DFT results

[r2SCAN + transition-state theory with r2SCAN vibrations] Re2Al in I4/mmm, 0.2 at.% excess Al (remark: this method missed its lab check on diffusion in compounds; a lower path may exist): activation energy for net-transport (non-tracer) diffusion of Re along the c axis at 300 °C = 5.66 eV, lg D of Re parallel to c at 100 °C, mass-transport diffusivity rather than tracer diffusivity, D in cm² s⁻¹ = -78.0, lg D of Re parallel to c at 300 °C, mass-transport diffusivity rather than tracer diffusivity, D in cm² s⁻¹ = -51.3, lg D of Re parallel to c at 400 °C, mass-transport diffusivity rather than tracer diffusivity, D in cm² s⁻¹ = -43.9, pre-exponential factor of the net-transport (non-tracer) diffusion coefficient of Re along the c axis = 0.03 cm²/s, Va of D_Re parallel to the c-axis (net-transport diffusivity, not tracer) = 0.78 atomic volumes